Pd(110)–phosphorene monolayer interface / r2SCAN+rVV10 (remark: the sheet didn't stay whole) / work of separation without relaxation: 2.75 J m-2 / interfacial separation d_int: 1.80 angstrom / WF of the contact: 4.84 eV / ΔE_vac on adding the sheet: -0.169 eV
tetragonal Mo3B2(100) on top of tetragonal BaSe3(100) / r2SCAN+rVV10 / shortest distance across the interface: 2.03 angstrom / interfacial dipole: -1.21 eV
MgCu2-type HfMo2(111) on top of hexagonal Ti(0001), coincidence cell 3 / r2SCAN+rVV10 / work of separation per unit area: 5.36 J m-2 / shortest distance across the interface: 2.60 angstrom / work function difference (HfMo2 minus Ti): 0.127 eV
Pmmn CuTe(001) on P63/mmc WS2(0001) / r2SCAN+rVV10 / shortest distance across the interface: 3.57 angstrom / interfacial dipole: -0.194 eV
tetragonal BaWO4(001) on top of cubic CoCr2O4(100) / r2SCAN+rVV10 / shortest distance across the interface: 2.02 angstrom / interfacial dipole: -0.813 eV
hexagonal WN(10-10) on top of hexagonal AuSn(10-10) / r2SCAN+rVV10 / work of separation per unit area: 0.777 J m-2 / shortest distance across the interface: 2.24 angstrom / work function difference (WN minus AuSn): 0.771 eV
Ga0.8125In0.1875P/GaAs0.1875P0.5Sb0.3125 interface (substrate: GaAs(001)) / HSE06 + SOC / electron barrier from Ga0.8125In0.1875P into GaAs0.1875P0.5Sb0.3125: 0.160 eV / hole barrier from Ga0.8125In0.1875P into GaAs0.1875P0.5Sb0.3125: -0.528 eV / calculated energy gap of Ga0.8125In0.1875P: 1.85 eV / calculated energy gap of GaAs0.1875P0.5Sb0.3125: 1.48 eV
YOBr/MoO3 van der Waals heterostructure / HSE06 with r2SCAN's spin-orbit shift / calculated energy gap of MoO3: 3.04 eV / calculated energy gap of YOBr: 5.89 eV